DFT results

Within rev-vdW-DF2, Ta(N(CH3)2)2(NH2) adsorbed on N-terminated ε-TaN(10-11) is found to have a nearest surface N distance from adsorbate Ta of 2.18 angstrom, a shortest bond from adsorbate Ta to surface Ta of 2.77 angstrom, a nearest surface Ta distance from adsorbate N of 2.21 angstrom, a longest Ta-N bond length in the adsorbate of 2.19 angstrom and a longest C-N bond length in the adsorbate of 1.49 angstrom.